DFT results

HSE06 run on HfIrGe2 in P4/nmm finished: heat of formation = -0.6 eV atom⁻¹
PET-MAD-S 1.6 (machine-learned potential) run on Sr3BiBr3 in Pm-3m finished: frequency of the lowest Γ-point optical mode (negative values denote imaginary frequencies) = 39.68 1/cm
r²SCAN run on Mg2AuAg in P4/mmm (remark: doubtful) finished: in-plane Drude plasma frequency = 8.349 eV
WC run on half-Heusler GdPdSb finished: magnetic moment per atom = 2.3 μB per atom
LDA run on CaCdH2O2F2 in Pm finished: electron effective mass m* = 0.47 mₑ
HSE06 run on BeZn4S4Te in R3m, -2.4% strain applied along the [11-20] axis finished: computed Eg (direct) = 0.944 eV, strain energy Es = 3.359 meV atom⁻¹, stress along the uniaxial loading direction (positive for tension) = -2.223 GPa
vdW-DF2 run on SbH in Ama2 (remark: doubtful: it relaxed to a cell whose proportions differ from the given one's by over 8%) finished: computed Eg (direct) = 0.036 eV
r²SCAN run on Cs2ZnO2 in Ibam (remark: doubtful) finished: harmonic mean of the directional hole effective masses = 3.026 mₑ
r²SCAN run on Ba2PbS3 in P-3m1 finished: frequency of the lowest Γ-point optical mode (negative values denote imaginary frequencies) = 27.80 1/cm
r2SCAN+rVV10 run on Zn2GaAl2 in P2/m, constrained to the Mg2GaAl2 lattice finished: computed energy gap = 0.0 eV
PBEsol run on Hg4SSe2Te in P-4m2, constrained to the Cd4SSe2Te lattice finished: mean nearest-neighbour (NN) spacing = 2.628 Å, avg. NN distance at the Hg site (4 neighbors) = 2.654 Å
SevenNet-0 (machine-learned potential) run on KSr3Zn2 in P4mm finished: Hill shear modulus = 6.84 GPa, Young's modulus (Voigt–Reuss–Hill average) = 17.70 GPa, second-order elastic constant C11 = 28.11 GPa, second-order elastic constant C12 = 6.16 GPa, second-order elastic constant C13 = 8.17 GPa, second-order elastic constant C33 = 27.29 GPa